TiIrCoGe (space group I-4m2), +2% uniaxial strain parallel to [001]; r2SCAN meta-GGA; mean transverse strain: -0.625 %
alpha-GeTe (space group R3m), +2% uniaxial strain along [11-20]; r2SCAN meta-GGA; mean transverse strain: -0.617 %
Li<sub>2</sub>TlGaTe<sub>4</sub> (space group I-4), +2% uniaxial strain parallel to [001]; r2SCAN meta-GGA; mean transverse strain: -0.803 %
ferroelectric LiNbO3 (space group R3c), -1.2% uniaxial strain along [0001]; r2SCAN meta-GGA; mean transverse strain: 0.324 %
Zn<sub>2</sub>SiGeSe<sub>6</sub> (space group R3), +0.75% uniaxial strain parallel to [0001]; r2SCAN+D3(BJ); mean transverse strain: -0.046 %
SnSTe (space group P6<sub>3</sub>mc), +2% uniaxial strain parallel to [1-100]; r2SCAN+D3(BJ); mean transverse strain: -0.689 %
Sr<sub>2</sub>CoZnO<sub>2</sub>Se<sub>2</sub> (space group P3m1), -0.5% uniaxial strain parallel to [11-20]; HSE06 hybrid DFT (remark: not the ground state); mean transverse strain: 0.156 %
Cd<sub>2</sub>SeTe (space group R3m), +1% uniaxial strain parallel to [0001]; r2SCAN meta-GGA; mean transverse strain: -0.298 %